DFT results

At the RPBE level, a substitutional Ga impurity at the Ti site (Ga_Ti) in C54-Si2Ti (remark: not checked against measurements) shows a relaxation volume of 3.9 Å³, a slope of the formation energy with tensile biaxial strain in the (001) plane of -16 meV/% and a slope of the formation energy with tensile strain under uniaxial stress along [100] of 18 meV/%.

According to scalar-relativistic r²SCAN, an isolated pair of neutral Si and Cr atoms (lowest electronic state found) has a highest occupied orbital energy (0.15 Å apart) of -8.08 eV, a highest occupied orbital energy (0.2 Å apart) of -6.73 eV, a highest occupied orbital energy (0.25 Å apart) of -5.74 eV, a highest occupied orbital energy (0.3 Å apart) of -4.80 eV, a highest occupied orbital energy (0.35 Å apart) of -4.51 eV and a highest occupied orbital energy (0.4 Å apart) of -5.09 eV.